clean (111) surface of rhodium, surface Rh atom (bonded to 9 Rh, and to N of the adsorbate; 0.2 Å above the adsorbate-free surface's top heavy atom; one of 2 alike) beside the adsorbed product of the step Hf(NMe2)4 → Hf(NMe2)3* + NMe2*, adsorbed at a surface density of 1.01 × 10¹⁴ per cm²; PBEsol ΔSCF on r2SCAN+rVV10 geometries (remark: its lab check passed, but had no case like this; the product may have lower forms); core-level Rh 3d5/2 binding energy (from the Fermi level, calibrated to one measured line) 307.02 eV; core-level Rh 3d5/2 binding-energy shift (relative to the substrate's own line) -0.20 eV